Computed values

## CsRbHfF6 (P3m1)
WC results
V/N: 17.6 Å³/atom